We ran scalar-relativistic LDA on a single gas-phase pair of neutral Al and In atoms (lowest-energy state found, with respect to the isolated atoms) (remark: not checked against measurements) and found that its interaction energy (1.1 Å apart) is 66.55 eV, its interaction energy (1.2 Å apart) is 43.39 eV, its interaction energy (1.3 Å apart) is 28.80 eV, its interaction energy (1.4 Å apart) is 19.26 eV, its interaction energy (1.5 Å apart) is 12.80 eV and its interaction energy (1.6 Å apart) is 8.293 eV.